First-principles data

Q: What does GGA-PBEsol give for ordered Zr0.5Hf0.5O2 [P21/m, No. 11]?
A: The mean bond length between the Hf site and its 5 nearest neighbours is 2.083 Å.